Computed values

Mo(NH2)(CO)* → Mo(CO)* + NH2* on the Mo/N-terminated β-Mo2N(001) surface by harmonic transition-state theory on rev-vdW-DF2 (remark: this method missed its lab check on barriers) -> log₁₀ of the forward rate constant k_f (s⁻¹) at 200 °C 2.3, log₁₀ of the forward rate constant k_f (s⁻¹) at 300 °C 4.2, log₁₀ of the forward rate constant k_f (s⁻¹) at 400 °C 5.5, log10 of the reverse rate constant in s⁻¹ at 300 °C, per site at unit coverages 10.5